First-principles data

At the r²SCAN level, zirconium nitride (#194) (no spin) shows a density of 7.12 g/cm³, a cohesive energy of 7.05 eV/atom and a states at Fermi level of 0.20 per eV per atom. When ZrN (Fm-3m) is measured, the cohesive energy is 335 kcal/mol. When ZrN (cubic, Fm-3m) is measured, the density is 7.32 g/cm³ (293 K).